* otherwise H-terminated InN(0001), reaction GeH4(g) + NH2* → NH(GeH3)* + H2(g) (exchange with a surface group; the two bonds swap partners) at a surface In atom, H-covered to 0.75 monolayer, next to an H-covered In, 1.30 nm² periodic surface cell: r²SCAN+rVV10 (remark: the surface rearranged as it relaxed) ZPE shift of the initial-state adsorption energy (before reaction) 0.03 eV, ΔZPE of reaction (separated reactants → separated products) -0.17 eV